Calculated properties

formula, symmetry, functional, shortest interatomic contact [angstrom]
Ag2InGaSe2Te2, C2, HSE06, 2.445
MgRuGa2, P21/c, r²SCAN, 2.462
B3W4, C2/m, r²SCAN, 1.834
Ca3RhSn3, C2/m, r²SCAN, 2.636
Co7Ga3, C2/m, r²SCAN, 2.420
Ge2NiPt, P21/m, r²SCAN, 2.330
Ti3MoC4, C2/m, r²SCAN, 2.144
AgITe, C2/m, r²SCAN, 2.701